crystal & case & functional & remark & result \\
\hline
Cl atom on the mixed Al/Ni-terminated NiAl(110) surface bearing 5.3 C$_{2}$H$_{5}$/nm² & surface cell area 0.94 nm² & rev-vdW-DF2 & the layer rearranges into a lower form than its reference & q$_{Bader}$(ads) -0.72 e; adsorption-induced work function change 0.07 eV; maximum harmonic vibrational wavenumber of the adsorbate 213 1/cm \\
BBr(CH$_{2}$CH$_{3}$)$_{2}$ + Zn(C$_{2}$H$_{5}$)$_{2}$ → B(CH$_{2}$CH$_{3}$)$_{3}$ + Zn(C$_{2}$H$_{5}$)Br ligand-exchange transition state in the gas phase & S = 0 pathway & ωB97X-D3(BJ) & - & d(Zn–Br) of the forming bond 2.72 Å; BO_Mayer(Zn–Br) of the forming bond 0.25 \\